Pd2BiTe in P-6m2, +2.4% uniaxial strain along [1-100] / DFT (PBEsol) / mean atomic volume 21.7 Å^3/atom
BaAg2P2 in I4/mmm, #139 / PET-OMat-S (machine-learned potential) / mean atomic volume 21.8 Å^3/atom
PdPb in Pnma, #62 / DFT-LDA / mean atomic volume 20.2 Å^3/atom
NbNiSi3 in Cmmm, #65 / HISS / mean atomic volume 13.9 Å^3/atom
Fe2Rh5Pt in I4/mmm, #139, biaxial ε_∥ = +1.5%, (001) plane / DFT (PBEsol) / mean atomic volume 13.6 Å^3/atom
MgZn3Se4 in P-43m, #215 / r2SCAN meta-GGA / mean atomic volume 23.6 Å^3/atom
Pb2V3O8 in C2/m, #12 / r2SCAN meta-GGA / mean atomic volume 13.4 Å^3/atom
In3GaAl2As6 in Cm, +2.4% biaxial strain in the (001) plane / DFT (PBEsol) / mean atomic volume 26.0 Å^3/atom